Calculated properties

Calculations on In$_2$AlAs$_3$ in C2, monoclinic with HSE06 yield a volume of 26 A^3/atom.
Calculations on ordered Si$_{0.5}$Ge$_{2.5}$C$_2$ in Cm, monoclinic with PBEsol yield a volume of 13 A^3/atom.
With r2SCAN, we obtain for La$_7$LuSi$_8$O$_{28}$ in P1, triclinic a volume of 14 A^3/atom.
With HSE06, we obtain for Ba$_2$SrCaS$_4$ in Cmmm, orthorhombic a volume of 29 A^3/atom.